Calculated properties

DFT (LDA) predicts that the point defect Zn_{Ga} (site 3 of 6) in a sheet of Ga₆SeS₅ (1 out of 18) (remark: doubtful) has a work function Φ of 5.93 eV.